DFT results

cyclo[C(CH2CH3)CH2CH2CH2CH2CH] adsorbed on Mo(321); r2SCAN+rVV10//rev-vdW-DF2 (remark: the same calculation in rev-vdW-DF2 missed its lab check); adsorption energy ΔE_ads (exothermic negative): -2.28 eV; formation energy relative to CH4(g) and H2(g): 4.91 eV
NH3 on 1 ML OH-capped Si(111) (one OH atop each top Si), intact molecule, surface coverage 0.87 nm^-2; RPA+rSE@PBEsol//r2SCAN+rVV10 (remark: not checked against measurements; an idealized termination); adsorbate binding energy E_b (more negative = stronger binding): -0.73 eV
SiCl3CH3 on δ-Ni2Si(100), Ni-terminated, in the b < a < c axis setting; optB88-vdW//rev-vdW-DF2 (remark: the same calculation in rev-vdW-DF2 missed its lab check); adsorption energy ΔE_ads (exothermic negative): -1.09 eV; E_form using CH4, SiH4, HCl and H2 gases as references: -3.55 eV
atomic F adsorbate on non-crystalline InGaZnO4 with 6.9 OH per nm², areal density of adsorbates: 0.86 nm⁻²; RPBE-D3//r2SCAN+rVV10 (remark: not checked against measurements; one small patch, and a learned potential made the glass; the surface is metastable, as it has a lower form); adsorbate binding energy E_b (more negative = stronger binding): -2.16 eV; adsorption energy referenced to half a gas-phase F2 molecule: -1.18 eV